DFT results

Compound & Symmetry & Functional & Computed smallest same-k valence-to-conduction gap with SOC [eV] & measured \\
\hline
monoclinic Ta₄HfBa₃O₁₅ & Pc & r²SCAN & 3.15 & - \\
tetragonal Mg₂AgTlS₄ & I4̄2m & r²SCAN & 1.40 & - \\
Sr4PbO5 & I4 & r²SCAN & 2.93 & - \\
antiperovskite BiMg₃N & - & r²SCAN & 0.98 & - \\
SbH3SO4F6 & P-1 & r²SCAN+rVV10 & 5.52 & - \\
BiZnO2Cl & P21/m & r²SCAN+rVV10 & 3.75 & - \\
trigonal Mg₂RaAs₂ & P3̄m1 & r²SCAN+rVV10 & 1.59 & - \\
ThTa4O12 & I4/mmm & r²SCAN & 2.58 & - \\
freieslebenite (PbAgSbS₃) & - & r²SCAN & 1.21 & band gap 1.5 eV (freieslebenite) \\
triclinic MgSr₆Te₈O₂₂ & P1 & r²SCAN & 2.16 & - \\
triclinic C₂₄H₂₄I₂S₂Si₂ & P1̄ & r²SCAN+rVV10 & 1.44 & - \\
rhombohedral BaHf₄P₆O₂₄ & R3̄ & r²SCAN & 5.80 & - \\